First-principles data

Task: estimate the HISS+SOC result for Ba2Al3InO8 in No. 143 (remark: doubtful: it includes the strain energy of another functional's geometry).
Answer: alloy formation enthalpy from the P6322 parent compounds BaAl2O4 and BaIn2O4 6.949 meV/atom